Simulation summary

1. LiBF4 (I41/amd), compare: structure: PBE against the same structure energy in PBE above the lower structure in its try's report 44 meV per atom
2. LiAlH4 (I41/a), compare: structure: PBE against the same structure energy in PBE above the lower structure in its try's report 27 meV per atom